Computed values

| Compound | Space group | Functional | Remark | Energy of mixing from Sr2TeBr2 and Ba2TeBr2 in the R-3m structure [meV/atom] |
|---|---|---|---|---|
| BaSrTeBr2 | P2/m | LDA (VWN) | doubtful: it includes the strain energy of another functional's geometry | 3.009 |